PBEsol run on Ir4In5Ga3 [P-43m], neutral H interstitial, 48-atom cell finished: density of states within about 0.4 eV of the Fermi level = 0.462 states/eV per atom
r2SCAN+D3(BJ) run on HfTaSe4 [P-3m1, No. 164], sulfur atom occupying a selenium lattice site (next to 3 Hf), site fraction 1/16 finished: density of states within about 0.4 eV of the Fermi level = 0.324 states/eV per atom
r2SCAN run on rock-salt cadmium oxide, neutral copper at an interstitial site, 32 atoms per supercell finished: density of states within about 0.4 eV of the Fermi level = 0.036 states/eV per atom
rSCAN run on W3Ge2Si4 [Fmm2, No. 42], neutral vacant silicon site (next to 2 Ge, 3 Si and 5 W), 27 atoms per supercell finished: density of states within about 0.4 eV of the Fermi level = 0.327 states/eV per atom